Simulation summary

r²SCAN molecular dynamics run on Ge(100)-(2×1) surface with all dimers doubly occupied by H (one per dimer atom), recoil ejection of H from the surface, kick along the outward normal to the H atom, which has 1 H-Ge bond to the surface and is outermost, 1.28 nm² cell at 0 K, one trajectory after a recoil of 3.311 eV finished: peak retarding force on the recoiling hydrogen atom = 2.62 eV/Å, outward z-displacement of H at max. force = 0.53 angstrom, θ_exit (from the surface normal, as the H comes clear) = 26 degrees, kinetic energy of the outgoing hydrogen atom transverse to the surface normal as it comes free = 0.04 eV, total kinetic energy of the slab atoms at the moment the H comes clear = 0.02 eV, greatest atomic displacement in the substrate at the instant the recoiling H escapes = 0.03 angstrom